Simulation summary

ordered Ta0.5Nb0.5Mo4 (space group Cmmm, #65) (+1% (001) biaxial strain) was studied in HSE06 hybrid DFT (remark: doubtful), where its N(E) within ~0.2 eV of E_F equals 0.359 states/eV per atom.
Li2ThBr6 (space group P-31m, #162) was studied in r2SCAN+D3(BJ) (remark: doubtful), where its electron band mass equals 8.13 m₀.
RbLiGa2S4 (space group I-4, #82) (+3% biaxial strain in (100), no Poisson relaxation) was studied in DFT (PBEsol), where its E_strain equals 8.964 meV per atom and its avg. in-plane stress (+ = tension) equals 1.934 GPa.
Within BLYP, LaNaOS (space group P4/nmm) is found to have an electron band mass of 0.54 m₀.